With PBEsol on r2SCAN geometries, we obtain for the recoil ejection of SiBr from the surface of Si(111), with one H on each top Si atom, then modified (H replaced by Br: 0.9 per nm²) (kick along the outward normal to the group SiBr as a whole, which has 3 Si-Si bonds to the surface and whose Si lies 2.26 Å below the highest atom, 1.15 nm² cell at 0 K) (remark: the same calculation in r2SCAN missed its lab check on differences between elements' cohesive energies) a ΔE for removal of neutral SiBr to infinity (all atoms frozen) of 6.15 eV.
Calculations on the recoil ejection of HfF from the surface of hydroxylated monoclinic HfO2(001), with 7.6 bridging OH per nm², then modified (OH replaced by F: 0.9 per nm²) (kick along the outward normal to the group HfF as a whole with ligands that it shared with its neighbours, which has 5 Hf-O and 1 F-Hf bonds to the surface and whose Hf lies 1.75 Å below the highest atom, 1.06 nm² cell at 0 K) with r2SCAN+rVV10 on r2SCAN geometries (remark: not checked against measurements) yield a ΔE for removal of neutral HfF to infinity (all atoms frozen) of 20.94 eV.
With r²SCAN, we obtain for the recoil ejection of TiF from the surface of initially bare TiN(100), then modified (added F: 22.4 per nm²) (kick along the outward normal to the group TiF as a whole, which has 5 Ti-N bonds to the surface and whose Ti lies 1.77 Å below the highest atom, 0.71 nm² cell at 0 K) (remark: not checked against measurements) a ΔE for removal of neutral TiF to infinity (all atoms frozen) of 9.87 eV.
Calculations on the recoil ejection of Ge from the surface of Si0.5Ge0.5(100)-(2×1), with one H on each dimer atom, then modified (H replaced by F: 4.9 per nm²) (kick along the outward normal to the Ge atom, which has 2 Ge-Si and 1 Ge-Ge bonds to the surface and lies 2.62 Å below the highest atom, 1.22 nm² cell at 0 K) with HSE06 on r2SCAN geometries (remark: not checked against measurements) yield an energy cost of removing a neutral germanium atom with all atomic positions fixed of 5.71 eV.